First-principles data

formula & space group & case & functional & remark & result \\
\hline
4H-SiC & P63mc & interstitial Rh, 4H polytype, charge +1, spin 1, about C3v symmetry, nucleus: C with 4 Si at 1.85 to 2.04 Å and 1 Rh at 2.19 Å, 2.19 Å from the atom with the most spin, mean of 3 alike & r2SCAN on HSE06 geometries & the ground state is unsure; in a test radical the isotropic part was over 25% off the all-electron value & ¹³C Fermi contact term a 16.8 MHz; dipolar ¹³C hyperfine coupling constant T (A∥ = a_iso + 2T) 3.01 MHz \\
cubic diamond (C) & - & S_C–S_C complex, charge -1, spin 1/2, about Cs symmetry, nucleus: C with 2 C at 1.48 Å and 2 S at 1.66 to 1.92 Å, 1.66 Å from the atom with the most spin, mean of 2 alike & DFT-HSE06 & - & ¹³C Fermi contact term a 22.3 MHz; dipolar ¹³C hyperfine coupling constant T (A∥ = a_iso + 2T) 11.3 MHz; ∫(ρ↑ − ρ↓) dV over the atom's Voronoi cell 0.100 electrons; integrated s spin density inside the atomic PAW sphere 0.005 electrons; integrated p spin density inside the atomic PAW sphere 0.054 electrons \\